r²SCAN run on ScNb4C4N in No. 129 finished: magnetic moment per atom = 0.00 Bohr magnetons per atom
HSE06 run on zircon-type TaBO4, temperature: 300 finished: BTE-predicted c-direction phonon thermal conductivity κ_ph at 300 K in HSE06 = 55.76 W/(m·K)
r²SCAN+rVV10 run on AlHf3S6 in No. 12 finished: magnetic moment per atom = 0.00 Bohr magnetons per atom
Boltzmann equation in r²SCAN run on ZrCuSiAs-type LaZnAsO, temperature: 300 finished: isotropic average of the lattice thermal conductivity tensor at 300 K (Boltzmann transport, r2SCAN meta-GGA) = 5.93 W/(m·K), r2SCAN phonon thermal conductivity κ_ph in the direction of poorest heat conduction at 300 K = 3.07 W/(m·K), lattice thermal conductivity anisotropy κ_max/κ_min at 300 K (r2SCAN) = 2.4, mean relative phonon linewidth at 300 K (r2SCAN) = 2.0 %, relative coherence contribution to the lattice thermal conductivity at 300 K (BTE, r2SCAN) = 2.39 %
r²SCAN run on Pt3H2 in R-3c finished: magnetic moment per atom = 0.00 Bohr magnetons per atom
HISS run on chalcopyrite CuGaSe2 finished: HISS-predicted energy gap = 1.82 eV, calculated excess of the smallest direct bandgap over the fundamental bandgap at the HISS level = 0.00 eV [expt.: band gap = 1.67 eV (chalcopyrite)]
r²SCAN run on Ta3Rh3Sb4 in No. 220 finished: incompressibility = 165 GPa
r²SCAN, harmonic run on LaNiO3 in R-3c finished: maximum phonon energy ħω_max (r²SCAN) = 577 cm^-1, lowest cell-doubling phonon frequency (r2SCAN, negative if imaginary) = 74 cm^-1, high-to-low edge ratio of the lowest-lying vibrational band gap at the r2SCAN level (1 if no gap opens) = 1, r2SCAN harmonic volumetric specific heat at 298 K = 3.03 MJ/(m³·K)